Simulation summary

Q: What does r²SCAN give for a (201) slab of Hf3Si2 (P4/mbm, no. 127)?
A: The surface energy per unit area is 2.12 J m-2.